Calculations on HfCl4 adsorbed on a full inhibitor layer of dichlorodimethylsilane (bound by SiMe2Cl2 + H* → SiC2H6Cl* + HCl; 3.3 per nm²) on a-HfO2 with an OH site density of 6.7 sites/nm² (1.19 nm² supercell) with transition-state theory on r2SCAN+rVV10 (remark: not checked against measurements; one patch of a glass that a learned potential made; with estimated vibrations) yield an Arrhenius activation energy for molecular desorption (250 °C) of 0.67 eV, a log10 of the attempt frequency for molecular desorption in s⁻¹ at 250 °C of 18.2, a log10 k_des (k_des in s⁻¹) for desorption of the intact molecule at 150 °C of 10.2, a log10 k_des (k_des in s⁻¹) for desorption of the intact molecule at 250 °C of 11.8 and a log10 k_des (k_des in s⁻¹) for desorption of the intact molecule at 350 °C of 12.8.
Calculations on MoO2Cl2 adsorbed on a full inhibitor layer of (dimethylamino)trimethylsilane (bound by SiMe3(NMe2) + H* → SiC3H9* + C2H7N; 2.3 per nm²), less one molecule per cell, on hydroxylated rutile SnO2(110), with 4.7 terminal OH and 4.7 bridging OH per nm² (1.29 nm² cell) with transition-state theory on r2SCAN+rVV10 (remark: not checked against measurements; sensitive to the slab's thickness; with estimated vibrations) yield an Arrhenius activation energy for molecular desorption (400 °C) of 0.97 eV, a log10 of the attempt frequency for molecular desorption in s⁻¹ at 400 °C of 17.4, a log10 k_des (k_des in s⁻¹) for desorption of the intact molecule at 250 °C of 8.1, a log10 k_des (k_des in s⁻¹) for desorption of the intact molecule at 400 °C of 10.2 and a log10 k_des (k_des in s⁻¹) for desorption of the intact molecule at 550 °C of 11.5.
Calculations on tetrakis(dimethylamido)hafnium adsorbed on a full inhibitor layer of benzoic acid (bound by PhCOOH → C7H5O2* + ½ H2; 2.0 per nm²) on bare W(110) surface (1.48 nm² supercell) with transition-state theory on optB88-vdW//r2SCAN+rVV10 (remark: not checked against measurements; with estimated vibrations) yield an Arrhenius activation energy for molecular desorption (250 °C) of 0.95 eV, a log10 k_des (k_des in s⁻¹) for desorption of the intact molecule at 150 °C of 7.8, a log10 k_des (k_des in s⁻¹) for desorption of the intact molecule at 250 °C of 9.9 and a log10 k_des (k_des in s⁻¹) for desorption of the intact molecule at 350 °C of 11.4.
Calculations on bis(ethylcyclopentadienyl)ruthenium adsorbed on a full inhibitor layer of iodoethane (bound by EtI → C2H5* + I*; 1.7 per nm²), less one molecule per cell, on clean TiN(100) surface (1.78 nm² supercell) with transition-state theory on r2SCAN+rVV10 (remark: not checked against measurements; with estimated vibrations) yield an Arrhenius activation energy for molecular desorption (250 °C) of 1.43 eV, a log10 of the attempt frequency for molecular desorption in s⁻¹ at 250 °C of 18.2, a log10 k_des (k_des in s⁻¹) for desorption of the intact molecule at 150 °C of 1.2, a log10 k_des (k_des in s⁻¹) for desorption of the intact molecule at 250 °C of 4.5 and a log10 k_des (k_des in s⁻¹) for desorption of the intact molecule at 350 °C of 6.7.
With transition-state theory on rev-vdW-DF2//r2SCAN+rVV10, we obtain for MoO2Cl2 adsorbed on a full inhibitor layer of (dimethylamino)dimethyl(3,3,3-trifluoropropyl)silane (bound by SiMe2(C2H4CF3)(NMe2) + H* → SiC5H10F3* + C2H7N; 1.8 per nm²), less one molecule per cell, on a-Al2O3 with an OH site density of 7.2 sites/nm² (1.11 nm² supercell) (remark: not checked against measurements; one patch of a glass that a learned potential made; the slab has a lower form; with estimated vibrations) an Arrhenius activation energy for molecular desorption (400 °C) of 1.32 eV, a log10 k_des (k_des in s⁻¹) for desorption of the intact molecule at 250 °C of 5.0, a log10 k_des (k_des in s⁻¹) for desorption of the intact molecule at 400 °C of 7.9 and a log10 k_des (k_des in s⁻¹) for desorption of the intact molecule at 550 °C of 9.7.
With transition-state theory on HSE06-D3(BJ)//r2SCAN+rVV10, we obtain for tricarbonyl(trimethylenemethane)ruthenium adsorbed on a full inhibitor layer of butanethiol (bound by BuSH + OH* → C4H9S* + H2O; 5.8 per nm²), less one molecule per cell, on hydroxyl-covered hexagonal La2O3(0001) (OH coverage 10.0 nm⁻²) (1.20 nm² supercell) (remark: not checked against measurements; the slab has a lower form; the surface has many forms, and lower ones may exist; with estimated vibrations) an Arrhenius activation energy for molecular desorption (250 °C) of 0.52 eV, a log10 k_des (k_des in s⁻¹) for desorption of the intact molecule at 150 °C of 11.4 and a log10 k_des (k_des in s⁻¹) for desorption of the intact molecule at 250 °C of 12.6.
With transition-state theory on r2SCAN+rVV10, we obtain for (2,4-dimethylpentadienyl)(ethylcyclopentadienyl)ruthenium adsorbed on amorphous WO3 slab with a surface OH density of 4.1 per nm², modeling the native oxide on tungsten (1.46 nm² supercell) (remark: not checked against measurements; one patch of a glass that a learned potential made) an Arrhenius activation energy for molecular desorption (250 °C) of 0.97 eV, a log10 of the attempt frequency for molecular desorption in s⁻¹ at 250 °C of 18.4, a log10 k_des (k_des in s⁻¹) for desorption of the intact molecule at 150 °C of 6.8, a log10 k_des (k_des in s⁻¹) for desorption of the intact molecule at 250 °C of 9.0, a log10 k_des (k_des in s⁻¹) for desorption of the intact molecule at 350 °C of 10.5 and a log10 k_des (k_des in s⁻¹) for desorption of the intact molecule at 450 °C of 11.6.
With transition-state theory on optB88-vdW//r2SCAN+rVV10, we obtain for MoCl5 adsorbed on a full inhibitor layer of FC6H4NH2 (bound by FC6H4NH2 → C6H5NF* + ½ H2; 2.6 per nm²), less one molecule per cell, on bare Mo(110) surface (1.54 nm² supercell) (remark: not checked against measurements; its electronic state is in doubt; with estimated vibrations) an Arrhenius activation energy for molecular desorption (400 °C) of 4.48 eV, a log10 k_des (k_des in s⁻¹) for desorption of the intact molecule at 250 °C of -25.1, a log10 k_des (k_des in s⁻¹) for desorption of the intact molecule at 400 °C of -15.5 and a log10 k_des (k_des in s⁻¹) for desorption of the intact molecule at 550 °C of -9.4.
Calculations on HfCl4 adsorbed on a full inhibitor layer of (dimethylamino)trimethylsilane (bound by SiMe3(NMe2) + H* → SiC3H9* + C2H7N; 2.8 per nm²), less one molecule per cell, on wurtzite CoO(0001) with 5.7 bridging OH per nm² (a model of cobalt's native oxide) (1.40 nm² cell) with transition-state theory on r2SCAN+rVV10 (remark: not checked against measurements; with estimated vibrations) yield an Arrhenius activation energy for molecular desorption (250 °C) of 3.25 eV, a log10 of the attempt frequency for molecular desorption in s⁻¹ at 250 °C of 17.9, a log10 k_des (k_des in s⁻¹) for desorption of the intact molecule at 150 °C of -20.8, a log10 k_des (k_des in s⁻¹) for desorption of the intact molecule at 250 °C of -13.4 and a log10 k_des (k_des in s⁻¹) for desorption of the intact molecule at 350 °C of -8.4.
With transition-state theory on optB88-vdW//r2SCAN+rVV10, we obtain for butanethiol adsorbed on clean NiAl(110) surface (0.92 nm² supercell) (remark: not checked against measurements) an Arrhenius activation energy for molecular desorption (250 °C) of 0.76 eV, a log10 k_des (k_des in s⁻¹) for desorption of the intact molecule at 150 °C of 8.6, a log10 k_des (k_des in s⁻¹) for desorption of the intact molecule at 250 °C of 10.3, a log10 k_des (k_des in s⁻¹) for desorption of the intact molecule at 350 °C of 11.5 and a log10 k_des (k_des in s⁻¹) for desorption of the intact molecule at 450 °C of 12.3.
Calculations on TiBr4 adsorbed on a full inhibitor layer of butanethiol (bound by BuSH → C4H9S* + ½ H2; 5.7 per nm²) on bare Ru(0001) surface (1.57 nm² supercell) with transition-state theory on r2SCAN+rVV10 (remark: not checked against measurements; with estimated vibrations) yield an Arrhenius activation energy for molecular desorption (400 °C) of 0.63 eV, a log10 of the attempt frequency for molecular desorption in s⁻¹ at 400 °C of 16.8, a log10 k_des (k_des in s⁻¹) for desorption of the intact molecule at 250 °C of 10.7, a log10 k_des (k_des in s⁻¹) for desorption of the intact molecule at 400 °C of 12.1 and a log10 k_des (k_des in s⁻¹) for desorption of the intact molecule at 550 °C of 12.9.
Calculations on tetrakis(dimethylamido)hafnium adsorbed on a full inhibitor layer of pyridine (bound by pyridine → C5H4N* + ½ H2; 4.2 per nm²), less one molecule per cell, on bare Pt(111) surface (1.67 nm² supercell) with transition-state theory on r2SCAN+rVV10 (remark: not checked against measurements; with estimated vibrations) yield an Arrhenius activation energy for molecular desorption (250 °C) of 0.87 eV, a log10 of the attempt frequency for molecular desorption in s⁻¹ at 250 °C of 19.1, a log10 k_des (k_des in s⁻¹) for desorption of the intact molecule at 150 °C of 8.8, a log10 k_des (k_des in s⁻¹) for desorption of the intact molecule at 250 °C of 10.8 and a log10 k_des (k_des in s⁻¹) for desorption of the intact molecule at 350 °C of 12.1.
With transition-state theory on rev-vdW-DF2//r2SCAN+rVV10, we obtain for bis(ethylcyclopentadienyl)ruthenium adsorbed on a full inhibitor layer of butanethiol (bound by BuSH → C4H9S* + H*; 2.5 per nm²) on clean TiC(100) surface (1.21 nm² supercell) (remark: not checked against measurements; with estimated vibrations) an Arrhenius activation energy for molecular desorption (250 °C) of 0.81 eV, a log10 k_des (k_des in s⁻¹) for desorption of the intact molecule at 150 °C of 8.5, a log10 k_des (k_des in s⁻¹) for desorption of the intact molecule at 250 °C of 10.4 and a log10 k_des (k_des in s⁻¹) for desorption of the intact molecule at 350 °C of 11.6.
With transition-state theory on rev-vdW-DF2//r2SCAN+rVV10, we obtain for butanal adsorbed on bare cubic-phase TaN(100) with a distortion (1.54 nm² supercell) (remark: not checked against measurements; a bond of the adsorbed molecule is much longer than in the gas; its electronic state is in doubt; the ideal slab's distortion is peculiar to this cell) an Arrhenius activation energy for molecular desorption (250 °C) of 2.22 eV, a log10 k_des (k_des in s⁻¹) for desorption of the intact molecule at 150 °C of -7.1, a log10 k_des (k_des in s⁻¹) for desorption of the intact molecule at 250 °C of -2.0, a log10 k_des (k_des in s⁻¹) for desorption of the intact molecule at 350 °C of 1.4 and a log10 k_des (k_des in s⁻¹) for desorption of the intact molecule at 450 °C of 3.9.
Calculations on bis(acetylacetonato)dicarbonylruthenium adsorbed on hydroxylated m-ZrO2(-111) with 4.5 bridging OH/nm² (1.33 nm² supercell) with transition-state theory on HSE06-D3(BJ)//r2SCAN+rVV10 (remark: not checked against measurements; crowded by its periodic images; includes a rearrangement of the surface; the adsorbed molecule has a nearly broken bond) yield an Arrhenius activation energy for molecular desorption (250 °C) of 2.23 eV, a log10 k_des (k_des in s⁻¹) for desorption of the intact molecule at 150 °C of -5.2, a log10 k_des (k_des in s⁻¹) for desorption of the intact molecule at 250 °C of -0.1, a log10 k_des (k_des in s⁻¹) for desorption of the intact molecule at 350 °C of 3.4 and a log10 k_des (k_des in s⁻¹) for desorption of the intact molecule at 450 °C of 5.8.
With transition-state theory on HSE06-D3(BJ)//r2SCAN+rVV10, we obtain for bis(N,N'-diisopropylacetamidinato)cobalt adsorbed on methylated amorphous SiO2 as a model for SiOCH, with 2.8 Si–CH3 nm⁻² and 1.4 OH nm⁻² (1.45 nm² supercell) (remark: not checked against measurements; one patch of a glass that a learned potential made; the slab may have a lower form) an Arrhenius activation energy for molecular desorption (250 °C) of 1.11 eV, a log10 k_des (k_des in s⁻¹) for desorption of the intact molecule at 150 °C of 7.0, a log10 k_des (k_des in s⁻¹) for desorption of the intact molecule at 250 °C of 9.5, a log10 k_des (k_des in s⁻¹) for desorption of the intact molecule at 350 °C of 11.2 and a log10 k_des (k_des in s⁻¹) for desorption of the intact molecule at 450 °C of 12.4.
With transition-state theory on optB88-vdW//r2SCAN+rVV10, we obtain for Mo(C6H6)2 adsorbed on a full inhibitor layer of acetylacetone (enol) (bound by Hacac + NH2* → C5H7O2* + NH3; 3.4 per nm²), less one molecule per cell, on amorphous Si3N4 surface with 4.3 NH2 nm⁻² and 4.3 NH nm⁻² (1.16 nm² supercell) (remark: not checked against measurements; a structure isn't fully relaxed; one patch of a glass that a learned potential made; the slab has a lower form; with estimated vibrations) an Arrhenius activation energy for molecular desorption (250 °C) of 0.80 eV, a log10 k_des (k_des in s⁻¹) for desorption of the intact molecule at 150 °C of 6.9, a log10 k_des (k_des in s⁻¹) for desorption of the intact molecule at 250 °C of 8.7 and a log10 k_des (k_des in s⁻¹) for desorption of the intact molecule at 350 °C of 9.9.
Calculations on tricarbonyl(trimethylenemethane)ruthenium adsorbed on a full inhibitor layer of aniline (bound by aniline + OH* → C6H6N* + H2O; 2.7 per nm²) on amorphous MoO3 surface bearing 4.1 OH groups per square nanometer, a model of the native oxide on Mo metal (1.46 nm² supercell) with transition-state theory on optB88-vdW//r2SCAN+rVV10 (remark: not checked against measurements; one patch of a glass that a learned potential made; with estimated vibrations) yield an Arrhenius activation energy for molecular desorption (250 °C) of 0.91 eV, a log10 k_des (k_des in s⁻¹) for desorption of the intact molecule at 150 °C of 6.6, a log10 k_des (k_des in s⁻¹) for desorption of the intact molecule at 250 °C of 8.7 and a log10 k_des (k_des in s⁻¹) for desorption of the intact molecule at 350 °C of 10.1.
Calculations on bis(ethylcyclopentadienyl)ruthenium adsorbed on a full inhibitor layer of (dimethylamino)trimethylsilane (bound by SiMe3(NMe2) → SiC5H14N* + ½ H2; 2.0 per nm²) on bare Cu(100) (1.01 nm² cell) with transition-state theory on r2SCAN+rVV10 (remark: not checked against measurements; crowded by its periodic images; with estimated vibrations) yield an Arrhenius activation energy for molecular desorption (250 °C) of 0.69 eV, a log10 of the attempt frequency for molecular desorption in s⁻¹ at 250 °C of 18.2, a log10 k_des (k_des in s⁻¹) for desorption of the intact molecule at 150 °C of 10.0, a log10 k_des (k_des in s⁻¹) for desorption of the intact molecule at 250 °C of 11.6 and a log10 k_des (k_des in s⁻¹) for desorption of the intact molecule at 350 °C of 12.6.
With transition-state theory on optB88-vdW//r2SCAN+rVV10, we obtain for MoOCl4 adsorbed on amorphous InGaZnO4 with 6.9 OH per nm² (1.16 nm² cell) (remark: not checked against measurements; includes a rearrangement of the surface; one patch of a glass that a learned potential made; the adsorbed molecule has a nearly broken bond; the slab has a lower form) an Arrhenius activation energy for molecular desorption (250 °C) of 2.31 eV, a log10 k_des (k_des in s⁻¹) for desorption of the intact molecule at 150 °C of -9.8, a log10 k_des (k_des in s⁻¹) for desorption of the intact molecule at 250 °C of -4.5, a log10 k_des (k_des in s⁻¹) for desorption of the intact molecule at 350 °C of -1.0 and a log10 k_des (k_des in s⁻¹) for desorption of the intact molecule at 450 °C of 1.6.
With transition-state theory on ωB97M-V//r2SCAN+rVV10, we obtain for tricarbonyl(trimethylenemethane)ruthenium adsorbed on a full inhibitor layer of (dimethylamino)trimethylsilane (bound by SiMe3(NMe2) + H* → SiC3H9* + C2H7N; 2.8 per nm²), less one molecule per cell, on hydroxylated wurtzite ZnO(0001), with 5.6 bridging OH per nm² (1.44 nm² cell) (remark: not checked against measurements; the polar slab has an unscreened field; with estimated vibrations) an Arrhenius activation energy for molecular desorption (250 °C) of 0.79 eV, a log10 k_des (k_des in s⁻¹) for desorption of the intact molecule at 150 °C of 8.1, a log10 k_des (k_des in s⁻¹) for desorption of the intact molecule at 250 °C of 10.0 and a log10 k_des (k_des in s⁻¹) for desorption of the intact molecule at 350 °C of 11.2.
Calculations on bis(ethylcyclopentadienyl)ruthenium adsorbed on bare Ta(110) surface (1.23 nm² supercell) with transition-state theory on r2SCAN+rVV10 (remark: the adsorbed molecule has a nearly broken bond) yield an Arrhenius activation energy for molecular desorption (250 °C) of 4.82 eV, a log10 of the attempt frequency for molecular desorption in s⁻¹ at 250 °C of 18.8, a log10 k_des (k_des in s⁻¹) for desorption of the intact molecule at 150 °C of -38.7, a log10 k_des (k_des in s⁻¹) for desorption of the intact molecule at 250 °C of -27.7, a log10 k_des (k_des in s⁻¹) for desorption of the intact molecule at 350 °C of -20.2 and a log10 k_des (k_des in s⁻¹) for desorption of the intact molecule at 450 °C of -14.9.
Calculations on H2 adsorbed on Cu2O(100) surface with 5.6 bridging OH per nm² (a model of copper's native oxide), on which O-H* + MoO2Br2 has given O-MoO2Br* + HBr, carrying that product (1.43 nm² supercell) with transition-state theory on optB88-vdW//r2SCAN+rVV10 (remark: not checked against measurements) yield an Arrhenius activation energy for molecular desorption (250 °C) of 0.03 eV, a log10 k_des (k_des in s⁻¹) for desorption of the intact molecule at 150 °C of 12.0, a log10 k_des (k_des in s⁻¹) for desorption of the intact molecule at 250 °C of 12.1, a log10 k_des (k_des in s⁻¹) for desorption of the intact molecule at 350 °C of 12.2 and a log10 k_des (k_des in s⁻¹) for desorption of the intact molecule at 450 °C of 12.2.
With transition-state theory on rev-vdW-DF2//r2SCAN+rVV10, we obtain for MoCl5 adsorbed on a full inhibitor layer of ethanol (bound by EtOH → C2H5O* + H*; 5.1 per nm²), less one molecule per cell, on bare C54-phase TiSi2(001) (1.57 nm² supercell) (remark: not checked against measurements; the slab has a lower form; with estimated vibrations) an Arrhenius activation energy for molecular desorption (400 °C) of 2.02 eV, a log10 k_des (k_des in s⁻¹) for desorption of the intact molecule at 250 °C of -0.1, a log10 k_des (k_des in s⁻¹) for desorption of the intact molecule at 400 °C of 4.3 and a log10 k_des (k_des in s⁻¹) for desorption of the intact molecule at 550 °C of 7.0.